DFT results

crystal & symmetry & system & functional & surface energy γ [J m⁻²] \\
\hline
Sc$_3$Ru$_2$Ir & P$\bar{3}$m1, #164 & (10$\bar{1}$0) face, 11.7 Å film & PBEsol & 2.3 \\